Calculated properties

Task: estimate the r²SCAN result for O at the Σ3 (111)[1-10] symmetric tilt grain boundary in bcc W (interstitial, 1.44 solute atoms per nm²).
Answer: nearest-neighbour O–W spacing (minimum) 2.14 Å, Bader partial charge on the O solute -1.28 e and change in grain boundary normal expansion with respect to the clean boundary 0.02 Å